Calculated properties

r²SCAN run on TmTa3B8 (P6/mmm, hexagonal) finished: formation enthalpy = -0.77 eV per atom
r²SCAN run on KTeO3(112) (I4, tetragonal) finished: E_surf = 0.40 J/m²
r2SCAN+U run on ZnCoAlO4 (P4_122, tetragonal) finished: magnetization M = 0.00 μB/atom
r2SCAN+rVV10 run on Mg2As2Te2Se3 (P-3m1), temperature: 300 finished: maximum directional lattice thermal conductivity at 300 K from the Boltzmann transport equation with r2SCAN = 1.98 W/m·K, mean κ_lat at 300 K with no phonon–isotope scattering (r2SCAN phonon BTE) = 1.53 W/m·K, four-phonon scattering rate of heat-carrying phonons normalized to their total rate at 300 K (Boltzmann equation, r2SCAN functional) = 9.7 %, phonon mean-free-path at a normalised accumulated thermal conductivity of 0.5 at 300 K (Peierls–Boltzmann equation, r²SCAN) = 11.3 nm
r²SCAN run on LiSiC (P-3m1, trigonal) finished: rigidity modulus = 51 GPa, modulus of elasticity in tension = 121 GPa
HSE run on Ru4Ga2Al2Si3 (Pcca) finished: computed electronic band gap = 0.79 eV
HSE run on ZrTiRu4Sn2 (P4/mmm, tetragonal) finished: magnetization M = 0.00 μB/atom
r²SCAN run on Ti3B4C (R-3m, rhombohedral) finished: lowest principal value of ρ_e-ph at 300 K from the r2SCAN functional = 6.44 μΩ cm, resistivity anisotropy ρ_max/ρ_min (r2SCAN) = 1.09, Ziman resistivity ρ_e-ph at T = 77 K (r²SCAN) = 0.17 μΩ cm, phonon-limited (1/ρ)(dρ/dT) at T = 300 K from r2SCAN = 0.555 % per K, electron momentum relaxation time at 300 K (Drude model) = 53.5 fs, r2SCAN plasma frequency = 3.71 eV
HSE run on AgPtRhO4 (P2/m, monoclinic) finished: computed direct band gap = 2.98 eV
G0W0 from r2SCAN (with r2SCAN's spin-orbit coupling added) run on InGa2N3 (Cmc2_1, orthorhombic) finished: computed lowest direct G₀W₀ quasiparticle gap including SOC = 2.27 eV, computed energy of the minimum direct gap above E_g in G₀W₀ with SO coupling = 0.00 eV
GGA-PBEsol run on Ca5Tm10H4O10F16 (P-3m1, trigonal) finished: rigidity modulus = 55 GPa, modulus of elasticity in tension = 141 GPa
r²SCAN run on Fe7CoAl2Si6 (R-3m, rhombohedral) finished: magnetization M = 0.00 μB/atom
AMSET (r2SCAN's bands fitted to HSE06's, with spin-orbit coupling) run on rutile GeO2 finished: ratio of POP to total scattering rate for electrons in the pristine crystal at T = 300 K = 88 %, best-to-worst-axis S²σ ratio at 300 K from AMSET, at the electron concentration that maximizes the best-axis S²σ = 1.2, (S²σ)_max along the best-performing axis (n-type, T = 300 K, AMSET) = 5.3 μW/(cm K²), electrical conductivity σ calculated with AMSET for 10¹⁹ cm⁻³ electron doping at 300 K = 307 S/cm, AMSET-calculated mobility at 300 K for an electron concentration of 10¹⁹ cm⁻³ = 192 cm2/V·s
r2SCAN+rVV10 run on PbS2 (C2/c) finished: computed direct band gap = 1.40 eV
r2SCAN+D4 run on GeSeS(001) (Pmmn, orthorhombic), another cut finished: E_surf = 0.14 J/m²
r²SCAN run on Ge3P4(210) (Pnma, orthorhombic) (remark: may be polar) finished: E_surf = 0.48 J/m²
r²SCAN run on Mn2PN3 (Cmc2_1, orthorhombic) finished: magnetization M = 0.00 μB/atom
at 0 K, r2SCAN run on NaAgTa2O6 (R3) finished: largest component of the clamped Pockels tensor = 87.44 pm/V, clamped n³r along the optimal direction = 1040.5 pm/V, maximum ratio of clamped n³r to the dielectric constant in the field direction = 4.98 pm/V
r2SCAN+rVV10 run on TlCuHfTe3 (Pnma, orthorhombic) finished: density = 7.99 g cm⁻³, energy above the convex hull of competing phases = -3 meV/atom, cohesive energy = 4.07 eV per atom
r2SCAN+D4 run on ZrO(SeO3) (P2_12_12_1, orthorhombic) finished: magnetization M = 0.00 μB/atom
G0W0 from r2SCAN run on Lu3ZrN4 (C2/m, monoclinic) finished: G0W0 quasiparticle lifetime of electrons 2 eV above the Fermi level = 5.4 fs, λ_IMFP of electrons at an energy of 2 eV (G0W0) = 2.8 nm, λ_IMFP of electrons at an energy of 5 eV (G0W0) = 0.8 nm
r²SCAN run on BeGeAs2(010) (Pmc2_1, orthorhombic) finished: E_surf = 0.51 J/m²
r²SCAN run on TlSc2InTe3Se (R3m) finished: magnetization M = 0.00 μB/atom
r²SCAN run on NdYO2(O2) (Cm, monoclinic) finished: formation enthalpy = -3.14 eV per atom